Ag1 F6 Zn1 (No. 163); r2SCAN; one-dimensional r.m.s. amplitude of vibration of silver atoms at 0 K 0.035 angstrom; one-dimensional r.m.s. amplitude of vibration of zinc atoms at 0 K 0.043 angstrom; one-dimensional r.m.s. amplitude of vibration of fluorine atoms at 0 K 0.066 angstrom
KNaCdO2 (C2/c); r2SCAN; one-dimensional r.m.s. amplitude of vibration of potassium atoms at 0 K 0.068 angstrom; one-dimensional r.m.s. amplitude of vibration of sodium atoms at 0 K 0.064 angstrom; one-dimensional r.m.s. amplitude of vibration of cadmium atoms at 0 K 0.042 angstrom; one-dimensional r.m.s. amplitude of vibration of oxygen atoms at 0 K 0.067 angstrom
Cr2 O11 P3 (No. 15); r2SCAN+U; one-dimensional r.m.s. amplitude of vibration of chromium atoms at 0 K 0.037 angstrom; one-dimensional r.m.s. amplitude of vibration of phosphorus atoms at 0 K 0.039 angstrom; one-dimensional r.m.s. amplitude of vibration of oxygen atoms at 0 K 0.057 angstrom
O6 Pt1 Sc1 Ta1 (No. 102); r2SCAN; one-dimensional r.m.s. amplitude of vibration of platinum atoms at 0 K 0.024 angstrom; one-dimensional r.m.s. amplitude of vibration of scandium atoms at 0 K 0.041 angstrom; one-dimensional r.m.s. amplitude of vibration of tantalum atoms at 0 K 0.027 angstrom; one-dimensional r.m.s. amplitude of vibration of oxygen atoms at 0 K 0.053 angstrom
Sc1 Si1 Te3 (No. 162); r2SCAN+rVV10; one-dimensional r.m.s. amplitude of vibration of scandium atoms at 0 K 0.050 angstrom; one-dimensional r.m.s. amplitude of vibration of silicon atoms at 0 K 0.051 angstrom; one-dimensional r.m.s. amplitude of vibration of tellurium atoms at 0 K 0.041 angstrom
Au1 Mg1 O2 (No. 65); r2SCAN; one-dimensional r.m.s. amplitude of vibration of magnesium atoms at 0 K 0.053 angstrom; one-dimensional r.m.s. amplitude of vibration of gold atoms at 0 K 0.029 angstrom; one-dimensional r.m.s. amplitude of vibration of oxygen atoms at 0 K 0.054 angstrom
Pd1 Se1 (No. 84); r2SCAN; one-dimensional r.m.s. amplitude of vibration of palladium atoms at 0 K 0.038 angstrom; one-dimensional r.m.s. amplitude of vibration of selenium atoms at 0 K 0.038 angstrom
Hg1 Y1 (No. 221); r2SCAN; one-dimensional r.m.s. amplitude of vibration of yttrium atoms at 0 K 0.044 angstrom; one-dimensional r.m.s. amplitude of vibration of mercury atoms at 0 K 0.042 angstrom
A-site-ordered perovskite NaCu3Ru4O12; r2SCAN; one-dimensional r.m.s. amplitude of vibration of sodium atoms at 0 K 0.069 angstrom; one-dimensional r.m.s. amplitude of vibration of copper atoms at 0 K 0.037 angstrom; one-dimensional r.m.s. amplitude of vibration of ruthenium atoms at 0 K 0.029 angstrom; one-dimensional r.m.s. amplitude of vibration of oxygen atoms at 0 K 0.054 angstrom
Ba1 Bi3 Fe3 O12 Ti1 (No. 146); r2SCAN+U; one-dimensional r.m.s. amplitude of vibration of barium atoms at 0 K 0.034 angstrom; one-dimensional r.m.s. amplitude of vibration of bismuth atoms at 0 K 0.033 angstrom; one-dimensional r.m.s. amplitude of vibration of iron atoms at 0 K 0.039 angstrom; one-dimensional r.m.s. amplitude of vibration of titanium atoms at 0 K 0.038 angstrom; one-dimensional r.m.s. amplitude of vibration of oxygen atoms at 0 K 0.058 angstrom
CaO2 (C2/c); r2SCAN; one-dimensional r.m.s. amplitude of vibration of calcium atoms at 0 K 0.046 angstrom; one-dimensional r.m.s. amplitude of vibration of oxygen atoms at 0 K 0.059 angstrom
Ba3 O6 Sc2 (No. 139); r2SCAN; one-dimensional r.m.s. amplitude of vibration of barium atoms at 0 K 0.036 angstrom; one-dimensional r.m.s. amplitude of vibration of scandium atoms at 0 K 0.040 angstrom; one-dimensional r.m.s. amplitude of vibration of oxygen atoms at 0 K 0.064 angstrom